At the an optimally tuned hybrid (PBE-based) level, cubic Mg4N2S (No. 227) shows a calculated energy difference ΔEg between the smallest direct and fundamental band gaps using the optimally tuned (OT) hybrid of 0.00 eV, an optimally tuned αSR of 25.3 % and a spread of the Wannier function used for tuning of 1.58 Å².
According to an optimally tuned hybrid (PBE-based, with a spin-orbit correction), tetragonal MgZn2Te3 (No. 119) has a calculated energy difference ΔEg between the smallest direct and fundamental band gaps using the optimally tuned (OT) hybrid of 0.00 eV.